Simulation summary

PET-OMat-S (machine-learned potential) run on GaZn4Au (space group #123) finished: incompressibility = 78 GPa
PET-MAD-S 1.6 (machine-learned potential) run on K5H4F (space group #71) finished: incompressibility = 17 GPa
DFT (PBEsol) run on PtNiCo3Fe3 (space group #12) finished: net magnetization = 1.71 Bohr magnetons per atom
DFT (PBEsol) run on LaNiO3 (space group R-3c), H substituting for O, 1 in 24 (remark: doubtful) finished: total spin magnetic moment of the cell = 0.000 μB
r2SCAN meta-GGA run on Ni2PtRu(100) surface (space group #119), film 5.4 angstroms in thickness finished: work function φ = 5.12 eV
DFT (PBEsol) run on CaCuBi (space group P-62m) finished: ΔEf = -0.44 eV per atom
WC run on CoLaN3 (space group #12), Fe incorporated on the Co sublattice (Fe_Co), with 25% iron finished: theoretical widest band gap in the vicinity of the Fermi level = 0.415 eV, theoretical HOMO-LUMO energy gap ΔEHL = 0.415 eV
PET-OMat-S (machine-learned potential) run on Al2InP2As(010) surface (space group #8), film 8.0 angstroms in thickness finished: surface formation energy = 0.71 J m⁻²